Computed values

Crystal & System & Functional & Remark & Stable charge state (E$_F$ at VBM of orthorhombic Hf$_{0.5}$Zr$_{0.5}$O$_2$) [e] & Most stable charge state for E$_F$ at the conduction band minimum of orthorhombic Hf$_{0.5}$Zr$_{0.5}$O$_2$ [e] \\
\hline
missing oxygen atom near the interface of o-Hf$_{0.5}$Zr$_{0.5}$O$_2$(100) on a-SiO$_2$ & orthorhombic Hf$_{0.5}$Zr$_{0.5}$O$_2$ side, distance to interface 1 = 0.7 Å & HSE06 & one site in one model; shallow levels aren't counted & 2 & 0.00 \\